Calculated properties

Calculations on CaVC in P-1, #2 with r²SCAN yield a density of 2.73 g/cm³, an energy above competing phases of 191 meV/atom and a cohesive energy of 5.03 eV/atom. Calculations on Ta24Os5Au3 in Im-3, #204 with r²SCAN yield a calculated band gap of 0.0 eV.